Simulation summary

Within DFT (r2SCAN), the Va_O-In_Hf complex in monoclinic hafnia (charge -3, on the O site with 3 Hf at 2.04 to 2.14 Å, atom: In with 4 O at 2.14 to 2.77 Å, part of the defect) (remark: the vacancy's electrons may be shared out unevenly) is found to have a Bader charge of In (ground state) of 0.77 e. Within DFT (r2SCAN), vacancy-mediated In diffusion in orthorhombic dimolybdenum carbide (Mo₂C) (space group Pbcn) (on Mo's site, paired with a vacancy of Mo, axes a < c < b) is found to have a Bader charge of In (at the transition state) of 0.75 e, a magnetic moment of In (at the transition state) of 0 μB, a relaxation volume (at the transition state) of 2.8 Å³, a shortest In-C distance (at the transition state) of 2.26 Å and a shortest In-Mo distance (at the transition state) of 2.85 Å. Within r2SCAN on r2SCAN+rVV10 geometries, an In atom (bonded to 3 C, and to O of the surface) of intact adsorbed InMe3 on α-quartz SiO2(10-10) with 7.6 vicinal silanols per nm² (coverage 0.76 per nm²) is found to have a Bader charge of In (ground state) of 1.28 e, a Bader charge of In (with the core hole, counting its charge) of 1.66 e and an adsorbate's gain of Bader electrons with the core hole (which overstates the charge transfer) of 0.09. Migration of the In interstitial in hexagonal molybdenum monocarbide (MoC) (space group P6̄m2) was studied in DFT (r2SCAN), where its Bader charge of In (in the lowest state) equals 0.24 e, its magnetic moment of In (in the lowest state) equals 0 μB, its relaxation volume (in the lowest state) equals 22.5 Å³, its shortest In-C distance (in the lowest state) equals 2.10 Å and its shortest In-Mo distance (in the lowest state) equals 2.34 Å. Within DFT (r2SCAN), the In_Ti defect in tetragonal C1 N1 Ti2 (space group I4₁/amd) (an ordered alloy) is found to have a Bader charge of In of 1.57 e, a magnetic moment of In of 0 μB, a relaxation volume of 6.8 Å³, a shortest In-C distance of 2.22 Å and a shortest In-N distance of 2.25 Å. Within DFT (r2SCAN), the In_Sn-In_Sn complex in α-tin monoxide (space group P4/nmm) (charge 0, atom: In with 4 O at 2.30 to 2.32 Å, part of the defect) is found to have a Bader charge of In (ground state) of 1.02 e. An In atom (in C2H6In; bonded to 2 C, and to N and Ti of the surface) of the adsorbed product of the step InMe3 → InMe2* + Me* on pristine TiN(100) (coverage 0.86 per nm²) was studied in r2SCAN on r2SCAN+rVV10 geometries (remark: the product may have lower forms), where its Bader charge of In (ground state) equals 0.62 e, its Bader charge of In (with the core hole, counting its charge) equals 0.84 e and its adsorbate's gain of Bader electrons with the core hole (which overstates the charge transfer) equals 0.74.